r2SCAN+rVV10 predicts that La2YSb3 (lanthanum yttrium antimonide) (space group P-3m1) has a mean atomic volume of 33.0 A^3/atom.